compound, case, functional, remark, result
amorphous gallium-zinc oxide (1:2 Ga:Zn), "O atom (neighbours Ga at 1.88 Å (which has 5 O), Zn at 1.97 Å (4 O), Zn at 1.98 Å (3 O), Zn at 1.98 Å (3 O); 2.61 Å from the defect) at an O vacancy (charge 0; the missing O was bonded to 1 Ga and 2 Zn; nearest metals Ga at 1.5 Å, Zn at 1.5 Å, Zn at 2.1 Å, Ga at 3.2 Å and Zn at 3.4 Å), broadening of 1 eV, energy axis shifted so the ZnO peak matches experiment", r2SCAN with a full core hole, such values missed their lab check; a learned potential made the glass, O K-edge absorption onset at a cross section of 0.25 Mb 532.03 eV; centroid energy of the O K-edge absorption spectrum between 528 and 548 eV 538.81 eV; energy of the sole O K-edge XANES peak 537.2 eV
amorphous InGaZnO_x (In/Ga/Zn molar ratio 3/2/1), "mean spectrum of 8 random O atoms, quenched sample no. 2, free of defects, convolved with a 1 eV broadening function, energies calibrated on the observed peak of ZnO", r2SCAN with a full core hole, such values missed their lab check; a learned potential made the glass, O K-edge absorption onset at a cross section of 0.25 Mb 531.67 eV; centroid energy of the O K-edge absorption spectrum between 528 and 548 eV 538.39 eV; photon energy of the 1st of 2 absorption maxima at the oxygen K edge 534.1 eV; hν at the 2nd of 2 O K-edge absorption maxima 538.1 eV
amorphous InGaZnO_x (In/Ga/Zn molar ratio 4/2/3), "O atom (neighbours Ga at 1.84 Å (which has 4 O), Ga at 1.86 Å (4 O), In at 2.12 Å (6 O)), quenched sample no. 5, free of defects, convolved with a 1 eV broadening function, energies calibrated on the observed peak of ZnO", r2SCAN with half a core hole, such values missed their lab check; a learned potential made the glass, O K-edge absorption onset at a cross section of 0.25 Mb 532.51 eV; centroid energy of the O K-edge absorption spectrum between 528 and 548 eV 539.19 eV; photon energy of the 1st of 2 absorption maxima at the oxygen K edge 534.2 eV; hν at the 2nd of 2 O K-edge absorption maxima 538.2 eV
amorphous indium-gallium oxide (3:1 In:Ga), "O atom (neighbours In at 2.09 Å (which has 5 O), In at 2.14 Å (6 O), In at 2.20 Å (6 O), In at 2.31 Å (6 O)), quenched sample no. 8, free of defects, convolved with a 1 eV broadening function, energies calibrated on the observed peak of ZnO", r2SCAN with half a core hole, such values missed their lab check; a learned potential made the glass, O K-edge absorption onset at a cross section of 0.25 Mb 531.57 eV; centroid energy of the O K-edge absorption spectrum between 528 and 548 eV 538.35 eV; photon energy of the 1st of 3 absorption maxima at the oxygen K edge 533.9 eV; hν at the 2nd of 3 O K-edge absorption maxima 538.9 eV; position of the 3rd of 3 oxygen K-edge X-ray absorption peaks 540.6 eV